First-principles data

r2SCAN meta-GGA gives Mo3Ti4 in #12 (+1.5% biaxial strain in the (100) plane) (remark: doubtful: the average over energy may be far from the value at the Fermi level itself, and can even change the other way) a density of states within about 0.2 eV of the Fermi energy of 1.258 states/eV per atom.

DFT-LDA predicts that HfSeTe5Zr in #6 has a density of states within about 0.2 eV of the Fermi energy of 0.270 states/eV per atom.